Computed values

ωB97X-D3(BJ) gives the gas-phase SiH2I2···Al(C2H5)3 adduct formed prior to ligand exchange to SiH2ICH2CH3 and Al(C2H5)2I (singlet spin state) a Al-I distance (bond that the reaction forms) of 2.91 Å and a Al-I Mayer bond order (bond that the reaction forms) of 0.30.